First-principles data

With GGA-PBEsol, we obtain for BaPbN2C2S2Cl2 (Pm) a shortest S–X distance (X in the first shell) of 1.623 Å and a longest S–X distance (X = first-shell neighbor) of 1.623 Å.
With r2SCAN+D3(BJ), we obtain for VMo3Te2S6 (Pm) a shortest S–X distance (X in the first shell) of 2.319 Å and a longest S–X distance (X = first-shell neighbor) of 2.554 Å.
Calculations on ordered W0.5Mo0.5SSe (Cm) with PBE+D3(BJ) yield a shortest S–X distance (X in the first shell) of 2.400 Å and a longest S–X distance (X = first-shell neighbor) of 2.415 Å.
Calculations on ZrS3 (P21/m) with r2SCAN+D3(BJ) yield a shortest S–X distance (X in the first shell) of 2.066 Å and a longest S–X distance (X = first-shell neighbor) of 2.722 Å.
Calculations on PtSSe (C2/m) with PBE+D3(BJ) yield a shortest S–X distance (X in the first shell) of 2.389 Å and a longest S–X distance (X = first-shell neighbor) of 2.410 Å.
With PBE+D3(BJ), we obtain for ScGaS3 (P3m1) (remark: doubtful) a shortest S–X distance (X in the first shell) of 2.222 Å.
With PBE+D3(BJ), we obtain for W2Mo2S7Se (Cm) a shortest S–X distance (X in the first shell) of 2.394 Å and a longest S–X distance (X = first-shell neighbor) of 2.412 Å.
With r2SCAN+D3(BJ), we obtain for PbHgS2 (R3m) (6 GPa) (remark: doubtful) a shortest S–X distance (X in the first shell) of 2.684 Å and a longest S–X distance (X = first-shell neighbor) of 2.900 Å.
With GGA-PBEsol, we obtain for ZnCd3S4 (Cm) a shortest S–X distance (X in the first shell) of 2.342 Å and a longest S–X distance (X = first-shell neighbor) of 2.542 Å.
With PBE+D3(BJ), we obtain for MoSTe (Cm) a shortest S–X distance (X in the first shell) of 2.391 Å and a longest S–X distance (X = first-shell neighbor) of 2.425 Å.
With GGA-PBEsol, we obtain for Nb3V3S8 (Pm) a shortest S–X distance (X in the first shell) of 2.344 Å and a longest S–X distance (X = first-shell neighbor) of 2.608 Å.
With PBE+D3(BJ), we obtain for MoReS4 (Cm) a shortest S–X distance (X in the first shell) of 2.369 Å and a longest S–X distance (X = first-shell neighbor) of 2.444 Å.
Calculations on LiCrS2 (C2/m) with GGA-PBEsol yield a shortest S–X distance (X in the first shell) of 2.377 Å and a longest S–X distance (X = first-shell neighbor) of 2.566 Å.
With GGA-PBE, we obtain for Co2SSb2O (Pm) a shortest S–X distance (X in the first shell) of 2.211 Å and a longest S–X distance (X = first-shell neighbor) of 2.484 Å.
Calculations on ordered Ge0.5Sn0.5S0.75Se0.25 (Pm) with GGA-PBEsol yield a shortest S–X distance (X in the first shell) of 2.498 Å and a longest S–X distance (X = first-shell neighbor) of 3.112 Å.
With PBE+D3(BJ), we obtain for SnMoS4 (Cm) a shortest S–X distance (X in the first shell) of 2.376 Å and a longest S–X distance (X = first-shell neighbor) of 2.662 Å.
With GGA-PBE, we obtain for GeBiGaS4 (I-4m2) (1.5 GPa) (remark: doubtful) a shortest S–X distance (X in the first shell) of 2.376 Å.
With GGA-PBEsol, we obtain for Co2NiSn2S2 (C2/m) a shortest S–X distance (X in the first shell) of 2.143 Å and a longest S–X distance (X = first-shell neighbor) of 2.152 Å.
With PBE+D3(BJ), we obtain for ordered PtS0.5Se1.5 (P2/m) a shortest S–X distance (X in the first shell) of 2.413 Å and a longest S–X distance (X = first-shell neighbor) of 2.428 Å.
With PBE+D3(BJ), we obtain for ZrSnS4 (P2/m) a shortest S–X distance (X in the first shell) of 2.555 Å and a longest S–X distance (X = first-shell neighbor) of 2.638 Å.
Calculations on TiSnS2Se2 (C2/m) with PBE+D3(BJ) yield a shortest S–X distance (X in the first shell) of 2.453 Å and a longest S–X distance (X = first-shell neighbor) of 2.622 Å.
With GGA-PBEsol, we obtain for CdHg2S3 (Cm) a shortest S–X distance (X in the first shell) of 2.529 Å and a longest S–X distance (X = first-shell neighbor) of 2.551 Å.
With r²SCAN, we obtain for ordered PbSn2S0.5Se2.5 (Cm) a shortest S–X distance (X in the first shell) of 2.698 Å and a longest S–X distance (X = first-shell neighbor) of 3.225 Å.
With GGA-PBEsol, we obtain for CuGaSTe (R3m) (+2% [0001] uniaxial strain) (remark: doubtful) a shortest S–X distance (X in the first shell) of 2.226 Å.
With GGA-PBEsol, we obtain for Zn6S2Se3Te (Cm) a shortest S–X distance (X in the first shell) of 2.322 Å and a longest S–X distance (X = first-shell neighbor) of 2.362 Å.
Calculations on ordered GaTe0.5S0.5 (Ima2) (+1.5% equibiaxial strain in (001)) with GGA-PBE (remark: doubtful) yield a shortest S–X distance (X in the first shell) of 2.341 Å and a longest S–X distance (X = first-shell neighbor) of 2.341 Å.
With GGA-PBEsol, we obtain for Sr2SeSO2 (Cc) a shortest S–X distance (X in the first shell) of 1.707 Å and a longest S–X distance (X = first-shell neighbor) of 1.712 Å.
Calculations on ordered MoS0.25Se1.75 (Cm) with PBE+D3(BJ) yield a shortest S–X distance (X in the first shell) of 2.402 Å and a longest S–X distance (X = first-shell neighbor) of 2.409 Å.
With r2SCAN+D3(BJ), we obtain for In2GaSeS3 (P3m1) (+4.5% [11-20] uniaxial strain) (remark: doubtful) a shortest S–X distance (X in the first shell) of 2.320 Å.
With r²SCAN, we obtain for Mg4S3Te (Pm) a shortest S–X distance (X in the first shell) of 2.440 Å and a longest S–X distance (X = first-shell neighbor) of 2.492 Å.
Calculations on RbAu3S2 (C2/m) with r²SCAN yield a shortest S–X distance (X in the first shell) of 2.303 Å and a longest S–X distance (X = first-shell neighbor) of 2.338 Å.
With GGA-PBEsol, we obtain for Pb6S3Se2Te (P2/m) a shortest S–X distance (X in the first shell) of 3.017 Å and a longest S–X distance (X = first-shell neighbor) of 3.055 Å.